{"compound": "La6AuIn intermetallic", "space_group": "I4/mmm, no. 139", "method": "DFT (r2SCAN)", "resistivity times mean free path along worst axis [×10⁻¹⁶ Ω m²]": 25.2}